DFT results

orthorhombic SnLaBaS (Cmcm) / r2SCAN / net magnetic moment: 0.00 μB/atom
monoclinic ZrRh2Te4 (C2/m) / r2SCAN+rVV10 / density: 7.83 g/cm³ / energy above competing phases: 77 meV/atom / cohesive energy: 4.57 eV/atom / states at Fermi level: 0.61 per eV per atom
H3CO–Si(O)–NH–Si–NH2 dimers at +1% strain / PBE / strain and crowding energy: 0.45 eV per dimer / ionisation energy: 3.53 eV
rhombohedral Ag3KS2 (R-3m) / r2SCAN / density: 4.99 g/cm³ / energy above competing phases: 10 meV/atom / cohesive energy: 3.06 eV/atom
orthorhombic CuLaPbS3 (Pnma), (001) face, against: CdTe / HSE06, with the vacuum from r2SCAN+rVV10 / ionisation energy by HSE06: 5.53 eV / electron affinity by HSE06: 3.23 eV
TiN/1.8 nm HfO2/0.78 nm SiO2 gate stack with a capping plane containing 1 Y / PBEsol / work of separation: 4.74 J/m²
rhombohedral La4Ra3O9 (R3) / r2SCAN / formation energy: -3.24 eV/atom
CuCdI3 (P3m1) / optB86b-vdW / volume: 31.9 Å³/atom
aluminum-doped 4H-SiC with a doping concentration of 10^20.15 cm⁻³, grown at 2000 °C and anion share 1 / VASP (PBEsol) / log10 of the holes per cm³: 19.66 / log10 of the compensating charge per cm³: 15.96 / supersaturation: -0.379 eV
tetragonal WLiNaO4 (P4_122) / r2SCAN / hole self-trapping energy: 0.81 eV / depth of the self-trapped hole's level: 2.17 eV
rhombohedral thorium(IV) nitride (R-3m) / HSE06 / calculated least direct gap: 2.86 eV
orthorhombic InScCsF7 (Pmma) / r2SCAN / volume: 15.4 Å³/atom
CdS on +0%-strained Ga3InAs4 (anion first, with Ga–Te pairs) / HSE06 with PBE spin-orbit shift and PBE potential alignment (remark: positive if it keeps its carrier in the second material) / valence band offset: 1.14 eV / conduction band offset: 0.140 eV
Sc3Si5 contact to 3 × 10²⁰ cm⁻³ doped Si with 1/3 monolayer of Al in atomic plane 1 / PBE / work of separation: 2.60 J/m²
monoclinic LaKRb2F6 (P2_1/c) / r2SCAN / calculated band gap: 7.00 eV
orthorhombic InLi3Rb2O4 (Ibam) / HSE06 / calculated least direct gap: 4.26 eV